Compound  Symmetry  Functional  Result
SnGeSi8C10  R3m  PET-MAD-S 1.6 (machine-learned potential)  formation energy -0.1 eV/atom
SnGe3Se4  R3m, rhombohedral  PBEsol  atomic volume 23 Å^3/atom